Crystal; Space group; Theory; Theoretical density [g/cm3]; Signed distance to the hull of all other phases (positive above) [meV atom⁻¹]; Crystal binding energy relative to isolated atoms [eV/atom]; D(E_F) [per eV per atom]
Ba5P3; R-3m; r²SCAN+rVV10; 3.59; 158; 3.75; 0.52